IrNiCu2 in C2/m, (100) plane strained biaxially by -1% / r²SCAN / length of lattice vector a 8.666 Å / unit-cell parameter b 2.540 Å / lattice parameter c 4.390 Å / mass density 13.23 g cm⁻³ / average distance from each atom to its closest neighbor 2.516 Å / shortest bond length from Ni to its first coordination sphere 2.536 Å
Bi2Ga2Te3S3 in Pm / r2SCAN+D3(BJ) / mean atomic volume 26.8 Å³ per atom
RuRhPtAl in F-43m, in the unit cell of RuCoPtAl / LDA / density of electronic states g(E) within roughly 0.2 eV on either side of the Fermi level 1.327 states/eV per atom / Fermi-surface average of vF 2.315 10⁵ m/s
RuPt5 in C2/m, at a pressure of 16 GPa / MACE-MPA-0 (machine-learned potential) / Voigt–Reuss–Hill shear modulus 114.0 GPa / Hill-averaged Young's modulus 308.5 GPa / Hill-averaged Poisson ratio 0.353 / isotropic aggregate VP 4.946 km/s / S-wave velocity of the polycrystalline material 2.359 km/s / elastic-constant Debye temperature TD 323.7 K